## monolayer MoS2, after replacing 5.7 S per nm² by 2 O each, 1.40 nm² cell
r2SCAN+rVV10 results
remark: a rebuilt layer, which a real surface needn't reach; from a provisional projection
mean ICOHP of the intact back bonds to S before the modification (surface Mo bonded to 1 O of the added atoms): -3.46 eV
mean ICOHP of the intact back bonds to S after the modification (surface Mo bonded to 1 O of the added atoms): -3.42 eV